DFT results

formula; system; functional; remark; result
am-InGaZnO₄; "O atom (bonded to 2 In, 1 Ga and 1 Zn; 3.26 Å from the defect) at an O vacancy (charge 0; the missing O was bonded to 3 In and 1 Ga; nearest metals In at 1.9 Å, In at 2.0 Å, In at 2.5 Å, Ga at 2.5 Å and Ga at 2.9 Å)"; LAK on r²SCAN geometries; "such values missed their lab check; a learned potential made the glass"; ¹⁷O quadrupole coupling constant (C_Q) -2.70 MHz
amorphous In-Zn oxide (In:Zn = 1:1); "O atom (bonded to 3 In and 1 Zn; to 2 In and 1 Zn without the defect; 3.49 Å from the defect) at interstitial H (charge +1; as a hydroxyl; nearest metals In at 2.6 Å, In at 2.6 Å, In at 2.7 Å, In at 2.8 Å and In at 2.8 Å)"; LAK on r²SCAN geometries; "such values missed their lab check; a learned potential made the glass; includes a lasting rearrangement of the glass"; ¹⁷O quadrupole coupling constant (C_Q) 2.45 MHz
amorphous ternary oxide containing indium and zinc in a mole ratio of 2 to 1; O atom (bonded to 3 In at 2.05 to 2.26 Å), defect-free, quenched sample 2; r2SCAN; "such values missed their lab check; a learned potential made the glass"; "¹⁷O quadrupole coupling constant (C_Q) 4.75 MHz; electric field gradient asymmetry parameter 0.18"
In-Ga-Zn oxide (amorphous, 4:1:1 metal atomic ratio); "O atom (of a hydroxyl; neighbours In at 2.16 Å (which has 6 O), Zn at 2.21 Å (5 O), In at 2.40 Å (5 O); H at 1.002 Å; 1.0 Å from the defect) at interstitial H (charge -1; as a hydroxyl; nearest metals In at 2.6 Å, In at 2.6 Å, Zn at 2.7 Å, In at 2.8 Å and In at 2.8 Å)"; LAK on r²SCAN geometries; "such values missed their lab check; a learned potential made the glass; metals trap two of the electrons, and in HSE06 such forms are almost never as stable as charge +1"; "¹⁷O quadrupole coupling constant (C_Q) -3.08 MHz; electric field gradient asymmetry parameter 0.49"
In-Ga-Zn oxide (amorphous, 1:1:2 metal atomic ratio); O atom (bonded to 1 Ga and 3 Zn at 1.83 to 2.00 Å), defect-free, quenched sample 3; r²SCAN with semicore states; "such values missed their lab check; a learned potential made the glass"; ¹⁷O quadrupole coupling constant (C_Q) 3.28 MHz
In-Ga-Zn oxide (amorphous, 1:4:1 metal atomic ratio); "O atom (neighbours Ga at 1.84 Å (which has 4 O), Ga at 1.90 Å (5 O), Ga at 1.91 Å (3 O); 2.96 Å from the defect) at an O vacancy (charge 0; the missing O was bonded to 1 In and 2 Ga; nearest metals Ga at 1.3 Å, Ga at 1.7 Å, In at 2.5 Å, Ga at 3.1 Å and Ga at 3.4 Å)"; HSE06 on r²SCAN geometries; "such values missed their lab check; a learned potential made the glass; the sign means little, as η is near 1"; "¹⁷O quadrupole coupling constant (C_Q) 5.58 MHz; electric field gradient asymmetry parameter 0.85"
amorphous In-Ga oxide (In:Ga = 1:1); "O atom (bonded to 2 In and 1 Ga; 3.13 Å from the defect) at an O vacancy holding one H (charge +1; as H on metal; the missing O was bonded to 3 In and 1 Ga; nearest metals Ga at 1.8 Å, In at 2.3 Å, In at 2.4 Å, Ga at 3.2 Å and In at 3.3 Å)"; r2SCAN; "such values missed their lab check; a learned potential made the glass"; "¹⁷O quadrupole coupling constant (C_Q) 5.65 MHz; electric field gradient asymmetry parameter 0.50"
In-Ga-Zn oxide (amorphous, 5:1:3 metal atomic ratio); "O atom (bonded to 2 In, 1 Ga and 1 Zn; 2.79 Å from the defect) at an O vacancy holding one H (charge -1; as H on metal; the missing O was bonded to 1 Ga and 2 Zn; nearest metals In at 1.6 Å, In at 1.8 Å, Zn at 1.9 Å, Zn at 3.5 Å and In at 3.6 Å)"; LAK on r²SCAN geometries; "such values missed their lab check; a learned potential made the glass; it may ionize in a larger cell; metals trap two of the electrons, and in HSE06 such forms are almost never as stable as charge +1"; ¹⁷O quadrupole coupling constant (C_Q) 3.27 MHz
amorphous In-Ga-Zn oxide (In:Ga:Zn = 3:2:1); "O atom (bonded to 3 In and 1 Zn; 2.74 Å from the defect) at interstitial H (charge -1; as a hydroxyl; nearest metals Ga at 2.4 Å, Zn at 2.6 Å, In at 2.7 Å, Ga at 2.8 Å and In at 2.9 Å)"; LAK on r²SCAN geometries; "such values missed their lab check; a learned potential made the glass; it may ionize in a larger cell; metals trap two of the electrons, and in HSE06 such forms are almost never as stable as charge +1"; ¹⁷O quadrupole coupling constant (C_Q) 1.27 MHz
In-Ga-Zn oxide (amorphous, 1:2:1 metal atomic ratio); "O atom (bonded to 2 In and 1 Ga; 3.22 Å from the defect) at an O vacancy (charge 0; the missing O was bonded to 1 In, 2 Ga and 1 Zn; nearest metals Ga at 1.6 Å, In at 1.7 Å, Ga at 2.5 Å, Zn at 2.6 Å and In at 3.8 Å)"; HSE06 on r²SCAN geometries; "such values missed their lab check; a learned potential made the glass"; ¹⁷O quadrupole coupling constant (C_Q) 4.54 MHz
In-Ga-Zn oxide (amorphous, 2:1:1 metal atomic ratio); "O atom (neighbours Ga at 1.86 Å (which has 4 O), In at 2.25 Å (4 O), Zn at 2.25 Å (4 O), In at 2.29 Å (6 O); 2.45 Å from the defect) at an O vacancy (charge 0; the missing O was bonded to 1 In, 1 Ga and 1 Zn; nearest metals Ga at 1.5 Å, In at 1.7 Å, Zn at 2.0 Å, Ga at 3.1 Å and Zn at 3.5 Å)"; HSE06 on r²SCAN geometries; "such values missed their lab check; a learned potential made the glass"; "¹⁷O quadrupole coupling constant (C_Q) -2.83 MHz; electric field gradient asymmetry parameter 0.77"
amorphous ternary oxide containing indium and zinc in a mole ratio of 1 to 3; "O atom (neighbours Zn at 1.97 Å (which has 4 O), Zn at 2.00 Å (4 O), In at 2.08 Å (5 O), In at 2.37 Å (5 O); 2.54 Å from the defect) at an O vacancy holding two H (charge 0; as two H on metals; the missing O was bonded to 3 In and 1 Zn; nearest metals In at 2.1 Å, Zn at 2.1 Å, In at 2.2 Å, In at 2.6 Å and Zn at 2.9 Å)"; LAK on r²SCAN geometries; "such values missed their lab check; a learned potential made the glass"; "¹⁷O quadrupole coupling constant (C_Q) -3.27 MHz; electric field gradient asymmetry parameter 0.61"
In-Ga-Zn oxide (amorphous, 3:1:1 metal atomic ratio); O atom (bonded to 3 In and 1 Zn at 1.93 to 2.24 Å), defect-free, quenched sample 2; r2SCAN; "such values missed their lab check; a learned potential made the glass"; "¹⁷O quadrupole coupling constant (C_Q) 3.57 MHz; electric field gradient asymmetry parameter 0.41"
In-Ga-Zn oxide (amorphous, 3:1:2 metal atomic ratio); "O atom (bonded to 1 In and 2 Zn; to 2 In and 2 Zn without the defect; 2.67 Å from the defect) at an O vacancy holding one H (charge +1; as H on metal; the missing O was bonded to 3 In and 1 Zn; nearest metals Zn at 1.7 Å, In at 2.2 Å, In at 2.5 Å, In at 2.6 Å and In at 3.4 Å)"; r2SCAN; "such values missed their lab check; a learned potential made the glass; includes a lasting rearrangement of the glass; the sign means little, as η is near 1"; "¹⁷O quadrupole coupling constant (C_Q) -4.39 MHz; electric field gradient asymmetry parameter 0.90"
In-Ga-Zn oxide (amorphous, 2:1:3 metal atomic ratio); "O atom (bonded to 1 In, 1 Ga and 1 Zn; 3.29 Å from the defect) at an O vacancy holding one H (charge -1; as H on metal; the missing O was bonded to 2 In, 1 Ga and 1 Zn; nearest metals In at 2.1 Å, Zn at 2.1 Å, Ga at 2.1 Å, In at 2.2 Å and Zn at 3.3 Å)"; r2SCAN; "such values missed their lab check; a learned potential made the glass; metals trap two of the electrons, and in HSE06 such forms are almost never as stable as charge +1; includes a lasting rearrangement of the glass"; "¹⁷O quadrupole coupling constant (C_Q) 5.09 MHz; electric field gradient asymmetry parameter 0.86"
amorphous ternary oxide containing indium and gallium in a mole ratio of 1 to 5; O atom (bonded to 1 In and 2 Ga at 1.86 to 2.05 Å), defect-free, quenched sample 1; r²SCAN with semicore states; "such values missed their lab check; a learned potential made the glass"; ¹⁷O quadrupole coupling constant (C_Q) 5.58 MHz